First-principles data

* 4H-SiC in P63mc, B on Si's site next to Cl on C's site, 4H polytype, charge -1, spin 1/2, on the hexagonal site of C and the quasi-cubic site of Si, about C1 symmetry, nucleus: C with 4 Si at 1.83 to 1.89 Å, 1.83 Å from the atom with the most spin: DD-PBE0 on HSE06 geometries isotropic ¹³C hyperfine coupling a 33.1 MHz, axial ¹³C hyperfine coupling b (A∥ = a + 2b) 1.92 MHz, net spin on the atom (in its Voronoi cell) 0.032 electrons
* C in Fd-3m, #227, magnesium–vacancy pair (V_C–Mg_C), charge -1, spin 3/2, about C2h symmetry, nucleus: C with 4 C at 1.49 to 1.55 Å, 1.49 Å from the atom with the most spin, mean of 4 alike: DFT-HSE06 (remark: the ground state is unsure) isotropic ¹³C hyperfine coupling a -5.33 MHz, axial ¹³C hyperfine coupling b (A∥ = a + 2b) 0.41 MHz, net spin on the atom (in its Voronoi cell) -0.005 electrons, net s spin on the atom (in its PAW sphere) -0.003 electrons, net p spin on the atom (in its PAW sphere) -0.009 electrons